| Crystal | Space group | System | Functional | Theoretical band gap [eV] |
|---|---|---|---|---|
| ScInZnSe<sub>3</sub>(010) surface | P2<sub>1</sub>/m | thickness t = 7.8 Å | GGA-PBEsol | 1.21 |